HSE06 ΔSCF on r2SCAN+rVV10 geometries run on (0001) face of beta-Si3N4 bearing 6.0 NH2 and 6.0 NH species per square nanometre, Cl atom (in ClH3NSi; bonded to Si) of the adsorbed product of the step N-SiHCl2* + NH3 → N-SiHCl(NH2)* + HCl (earlier: SiHCl3 binds at N-H and loses Cl as HCl), coverage 0.67 × 10¹⁴ cm⁻² (remark: not checked against measurements; the product may have lower forms) finished: core-level Cl 2p3/2 binding-energy shift (relative to Cl bonded to Si in gaseous SiHCl3) = -2.58 eV
PBEsol ΔSCF on r2SCAN+rVV10 geometries run on (101) face of alpha-cristobalite SiO2 carrying 4.9 hydroxyls per square nanometre as single silanols, Cl atom (in C3H7ClSi; bonded to Si; accepting an H bond from O) of the adsorbed product of the step O-Si(nPr)Cl2* + H → O-Si(nPr)Cl* + HCl (earlier: Si(nPr)Cl3 binds at O-H and loses Cl as HCl), coverage 0.61 × 10¹⁴ cm⁻² (remark: not checked against measurements; the product may have lower forms) finished: core-level Cl 2p3/2 binding-energy shift (relative to Cl bonded to Si in gaseous Si(nPr)Cl3) = -0.70 eV
RPBE ΔSCF on r2SCAN+rVV10 geometries run on O-precovered Ru(0001) (0.25 ML, hcp sites, 2×2), Cl atom (in Cl3Ti; bonded to Ti, and to Ru of the surface; one of 2 alike) of reacted TiCl4 (split into Cl3Ti (on O and Ru) and Cl (on Ru)), coverage 0.99 × 10¹⁴ cm⁻² (remark: not checked against measurements; other products may be lower) finished: core-level Cl 2p3/2 binding-energy shift (relative to Cl bonded to Ti in gaseous TiCl4, after adding the adsorbate-free surface's work function) = -2.63 eV
HSE06 ΔSCF on r2SCAN+rVV10 geometries run on clean (0001) face of Al2O3 in the alpha phase, Cl atom (bonded to Al of the surface) of reacted Cl2 (split into Cl (on O) and Cl (on Al)), coverage 0.73 × 10¹⁴ cm⁻² (remark: not checked against measurements; other products may be lower) finished: core-level Cl 2p3/2 binding-energy shift (relative to Cl bonded to Cl in gaseous Cl2) = -5.13 eV